Computed values

Within DD-PBE0 on HSE06 geometries, a V(Hf) center in HZO (HfZrO4) (Pc) (polar orthorhombic phase, Hf and Zr in alternate (001) planes, charge -1, spin 1/2, about C1 symmetry, nucleus: Zr with 7 O at 2.07 to 2.42 Å, 3.26 Å from the atom with the most spin) (remark: the state is in doubt) is found to have a quadrupolar coupling constant of ⁹¹Zr of -56.0 MHz and a spin-up minus spin-down electron count in the atom's Voronoi cell of -0.003 electrons.